Simulation summary

When the H interstitial complexed with Mg at the Al position (H<sub>i</sub>–Mg<sub>Al</sub>) in sapphire (Al<sub>2</sub>O<sub>3</sub>) (charge +1, spin 1/2, about C1 symmetry, nucleus: Al with 6 O at 1.85 to 1.95 Å, 1.92 Å from the atom with the most spin) is calculated with hybrid DFT (HSE06) (remark: this charge is never the stable one), the quadrupole coupling eQVzz/h of ²⁷Al is 3.97 MHz, the field-gradient asymmetry η is 0.68, the net spin on the atom (in its Voronoi cell) is -0.005 electrons, the net s spin on the atom (in its PAW sphere) is -0.002 electrons, the net p spin on the atom (in its PAW sphere) is -0.004 electrons and the net d spin on the atom (in its PAW sphere) is -0.001 electrons.